Simulation summary

crystal & space group & system & method & energy relative to the unstrained cell [meV/atom] & mean in-plane stress, positive in tension [GPa] \\
\hline
ordered BaS0.25Se0.75 & Cmmm & biaxial ε∥ = +2.4%, (100) plane & r2SCAN & 9.424 & 1.706 \\
GeC & R-3m & -1% biaxial strain in the (0001) plane & PBEsol & 3.610 & -4.700 \\